ωB97M-V//r²SCAN+rVV10 run on δ-ZnCl2(100) surface, reaction Zn(TMEDA)* + 2 Cl* → Zn vacancy + ZnCl2(TMEDA)(g) (TMEDA = tetramethylethylenediamine) at a top Zn atom (originally bonded to 4 Cl), 1.82 nm² surface cell (remark: not checked against measurements) finished: desorption energy of the etch product = 1.77 eV
rev-vdW-DF2//r²SCAN+rVV10 run on bare α-Al2O3(0001), reaction AlCl3(NH3)* + 3 H* (on O) → Al vacancy holding 3 H + AlCl3(NH3)(g) at a top Al atom (originally bonded to 3 O), 1.37 nm² cell (remark: not checked against measurements; a state may be metastable) finished: desorption energy of the etch product = 2.65 eV
ωB97M-V//r²SCAN+rVV10 run on fluorinated β-Ga2O3 (010) surface with an F coverage of 11.6 nm⁻², reaction Ga(Me2amd)2* + F* → Ga vacancy + GaF(Me2amd)2(g) (Me2amd = N,N'-dimethylacetamidinate) at a top Ga atom (originally bonded to 3 F and 2 O), 1.37 nm² surface cell (remark: not checked against measurements; a state may be metastable; the surface is metastable, as it has a lower form) finished: desorption energy of the etch product = 5.65 eV
rev-vdW-DF2//r²SCAN+rVV10 run on β-ZrF4(100) with one extra ZrF4 unit, reaction Zr* + 4 F* → ZrF4(g) at the added Zr atom (originally bonded to 6 F), 1.54 nm² surface cell (remark: not checked against measurements) finished: desorption energy of the etch product = 1.34 eV
r²SCAN+rVV10 run on amorphous AlOF, reaction Al(HCOO)3* → Al vacancy + Al(HCOO)3(g) at a top Al atom (originally bonded to 4 F and 2 O), in a rebuilt form of the surface, 1.39 nm² cell (remark: not checked against measurements; a state may be metastable; one site of one small amorphous model) finished: desorption energy of the etch product = 5.45 eV
r²SCAN+rVV10 run on InF3(01-12), reaction InCl2* + F* → In vacancy + InFCl2(g) at a top In atom (originally bonded to 6 F), 1.17 nm² surface cell (remark: not checked against measurements; a state may be metastable) finished: desorption energy of the etch product = 4.11 eV
HSE06-D3(BJ)//r²SCAN+rVV10 run on m-HfO2(-111) chlorinated to 9.2 Cl per nm², reaction Hf(C2H5)3* + Cl* → Hf vacancy + HfCl(C2H5)3(g) at a top Hf atom (originally bonded to 4 O and 3 Cl), 1.31 nm² surface cell (remark: not checked against measurements; includes the strain of a crowded layer; may include a rearrangement of the surface) finished: desorption energy of the etch product = 1.80 eV
ωB97M-V//r²SCAN+rVV10 run on F-terminated m-HfO2(-111) (18.3 F nm⁻²), reaction Hf(NMe2)3* + F* → Hf vacancy + HfF(NMe2)3(g) at a top Hf atom (originally bonded to already come out onto the surface, 6.3 Å from its site, and has 6 F), rebuilt surface geometry, in-plane cell area 1.31 nm² (remark: not checked against measurements; the surface has many rebuilt forms, and lower ones may exist; the surface is metastable, as it has a lower form) finished: desorption energy of the etch product = 3.24 eV
RPBE//r²SCAN+rVV10 run on amorphous-state GaF3, reaction GaCl* + 2 F* → Ga vacancy + GaF2Cl(g) at a top Ga atom (originally bonded to 5 F), 1.39 nm² surface cell (remark: not checked against measurements; one site of one small amorphous model) finished: desorption energy of the etch product = 1.62 eV
RPBE//r²SCAN+rVV10 run on LiF(100), reaction LiBr* → Li vacancy + LiBr(g) at a top Li atom (originally bonded to 5 F), 1.18 nm² surface cell (remark: not checked against measurements) finished: desorption energy of the etch product = 2.34 eV
RPBE//r²SCAN+rVV10 run on SnF4(001), reaction Sn(NMe2)* + 3 F* → Sn vacancy + SnF3(NMe2)(g) at a top Sn atom (originally bonded to 6 F), 1.65 nm² cell (remark: not checked against measurements) finished: desorption energy of the etch product = 1.42 eV
rev-vdW-DF2//r²SCAN+rVV10 run on NiCl2(10-14), reaction Ni(DME)* + 2 Cl* → Ni vacancy + NiCl2(DME)(g) (DME = 1,2-dimethoxyethane) at a top Ni atom (originally bonded to 5 Cl), 1.44 nm² surface cell (remark: not checked against measurements) finished: desorption energy of the etch product = 2.81 eV